| compound | case | theory | remark | ΔΔE_TS (covered − clean, each vs. gas phase) [eV] |
|---|---|---|---|---|
| reaction Rh(MeCp)(chd)* → Rh(chd)* + (MeCp)* on Rh(111) precovered with 1.3 (MeCp) per nm² | 1.57 nm² cell, chd: 1,3-cyclohexadiene | RPBE//rev-vdW-DF2 | the clean surface's value is doubtful; the saddle is mainly another motion than the bond's breaking | 0.92 |
| the reaction Ru(CH2CHCH2)2(cod)* → Ru(CH2CHCH2)(CH2CCH2)(cod)* + H* on Ru(0001) precovered with 10.1 H per nm² | 1.59 nm² cell, cod: 1,5-cyclooctadiene | r²SCAN+rVV10//rev-vdW-DF2 | the same calculation in rev-vdW-DF2 missed its lab check on clean surfaces' barriers; the search may have missed a lower arrangement of the layer; it binds differently on the clean surface | 0.80 |
| NH₃* → NH₂* + H* on ethylbenzene-precovered Mo(321) (1.2 molecules/nm²) | 1.67 nm² cell, PhEt: ethylbenzene | rev-vdW-DF2 | this method missed its lab check on clean surfaces' barriers; the clean surface's cell may differ in width | 0.09 |
| *SiH₃CH₃ → *CH₃ + *SiH₃ on CoSi(100) (Co/Si-terminated, Si precoverage 13.7 nm⁻²) | 1.17 nm² cell | RPBE//rev-vdW-DF2 | the clean surface was searched harder than the layer; it binds differently on the clean surface; the clean surface's value is doubtful | 1.66 |
| SiHCl₃* → SiCl₃* + H* on Si-terminated C54-TiSi₂(111) with 13.2 F/nm² preadsorbed | 1.36 nm² cell | r²SCAN+rVV10//rev-vdW-DF2 | the same calculation in rev-vdW-DF2 missed its lab check on clean surfaces' barriers; the barrier may be too high, as the path starts above the reactants' lowest state; the surface itself rearranges; counts from the reactant's rearranged layer; the top may be too high, as its layer is in a higher form than the reactant's; the search may have missed a lower arrangement of the layer; may include a further rebuilding of the surface; the layer is metastable; the clean surface's value is doubtful | 2.36 |